compound & space group & theory & mean atomic volume [A^3/atom] \\
\hline
AlAu5P & P4/mmm & OFR2 & 17.3 \\